Simulation summary

Sr$_{2}$CaPt$_{8}$Pd (C2/m), neutral strontium interstitial (Sr$_\text{i}$), 36 atoms per supercell
functional: r²SCAN
displacement d$_{max}$ of the most displaced host atom: 1.339 Å

SrSeO$_{3}$ (strontium selenite) (Pnma)
functional: TM
computed minimum direct band gap: 4.221 eV

HfZr$_{2}$Rh$_{3}$, (001)-oriented film, ~15 Å thick, indexed on the ordered crystal's axes, outermost Rh replaced by Ir
functional: HISS
electronic density of states near the Fermi level (within about 0.2 eV): 0.265 states/eV per atom

TaNb$_{8}$ (I4/mmm), (100)-oriented surface, 19.6-Å-thick slab
functional: LDA
remark: doubtful: it includes the strain energy of another functional's geometry
surface energy γ: 2.78 J/m²

Ta$_{6}$VRu (I4/mmm), iron substitutional on ruthenium (Fe$_\text{Ru}$), 1/4 substitution
functional: r²SCAN
unit-cell edge length a: 4.525 Å
unit-cell edge length c: 13.05 Å
mean distance between the dopant and its 8 nearest neighbours: 2.718 Å
volumetric strain based on volume per atom: -0.549 %

NaH2I (P21/m), sheet, 3 layers
functional: r²SCAN
computed bandgap: 5.19 eV

Mg2SeTe (P3m1), (11-20) surface, 6.6 Å film
functional: PBEsol
electron affinity χ: 3.27 eV

InGa3N2As2 (P3m1)
functional: PBEsol
remark: without LO-TO splitting
maximum zone-center phonon frequency (no LO-TO splitting): 604 cm^-1

VCrFe$_{2}$ (F$\bar{4}$3m), molybdenum substitutional on chromium (Mo$_\text{Cr}$), 1/8 substitution
functional: PBEsol
unit-cell edge length a: 5.656 Å
mean distance between the dopant and its 8 nearest neighbours: 2.494 Å
volumetric strain based on volume per atom: 1.281 %

SnAs (tin monoarsenide) (I4mm), neutral antisite arsenic on the tin sublattice (As$_\text{Sn}$), 32 atoms per supercell
functional: optB86b-vdW
electronic density of states near the Fermi level (within about 0.4 eV): 0.318 states/eV per atom

stannite Cu$_{2}$HgGeS$_{4}$ (I$\bar{4}$2m), silicon substitutional on copper (Si$_\text{Cu}$), x_Si = 25%
functional: HSE06
computed largest energy gap near the Fermi level: 1.276 eV
computed HOMO-LUMO gap: 0.000 eV
experimental value: undoped Cu2HgGeS4 (high-temperature orthorhombic, Pmn21): band gap = 1.6 eV

K$_{2}$PtSb$_{2}$ (Cmcm), (100)-oriented surface, 13.8-Å-thick slab
functional: r²SCAN
VBM depth below vacuum: 2.97 eV

BeCd$_{3}$Te$_{4}$ (I$\bar{4}$2m), (100)-oriented surface, 6.3-Å-thick slab
functional: WC
electron affinity χ: 4.42 eV

Cs$_{4}$Li$_{3}$AgTi$_{2}$Te$_{8}$ (C2)
functional: r²SCAN
m$_{h}$* (harmonic average over directions): 0.767 m_0

Zr6FeSi2 (P31m), neutral Zr vacancy (14-fold site), 27-atom cell
functional: r²SCAN
electronic density of states near the Fermi level (within about 0.4 eV): 0.932 states/eV per atom

Sr$_{2}$Pd$_{3}$AuGa$_{4}$ (P$\bar{4}$m2), aluminum substitutional on gallium (Al$_\text{Ga}$) (site 1 of 3), 1/16 substitution
functional: r²SCAN
electronic density of states near the Fermi level (within about 0.4 eV): 0.480 states/eV per atom

NiIn2GeO6 (R3), Ga substituting for Ge, 1 in 4
functional: r²SCAN
unit-cell edge length a: 5.242 Å
unit-cell edge length c: 13.73 Å
mean distance between the dopant and its 6 nearest neighbours: 2.006 Å
volumetric strain based on volume per atom: -0.333 %

Ag$_{3}$BrI$_{2}$ (Imm2), (100)-oriented surface, 11.3-Å-thick slab
functional: HSE06
electron affinity χ: 3.95 eV

MgIrZn$_{2}$ (I$\bar{4}$m2)
functional: r²SCAN
volume: 14.4 Å³ per atom

Zn$_{2}$Si$_{2}$As$_{3}$Sb (C2), tin substitutional on antimony (Sn$_\text{Sb}$), 1/4 substitution
functional: PBEsol
remark: doubtful
total magnetic moment per cell: 0.222 μB
largest local spin magnetic moment μ$_{spin}$: 0.051 μB

Cu$_{7}$Al$_{3}$ (C2/m), (110)-oriented surface, 7.1-Å-thick slab
functional: LDA
remark: doubtful: the cells may differ in a second way, such as a distortion that only some of them made, so their differences needn't come from the stated change
work function Φ: 4.75 eV

NbW$_{2}$Mo$_{5}$ (I4/mmm)
functional: TM
volume: 15.9 Å³ per atom

La$_{2}$Ir$_{4}$ZnGe$_{3}$ (P$\bar{4}$m2), neutral iridium vacancy (V$_\text{Ir}$) (site 1 of 3), 30 atoms per supercell
functional: HSE06
electronic density of states near the Fermi level (within about 0.4 eV): 0.440 states/eV per atom

NiAgS$_{4}$ (P2/c), neutral sulfur vacancy (V$_\text{S}$) (site 2 of 2), 24 atoms per supercell, pure elements as reference
functional: BEEF-vdW
remark: doubtful: it includes the strain energy of another functional's geometry
formation enthalpy: 0.61 eV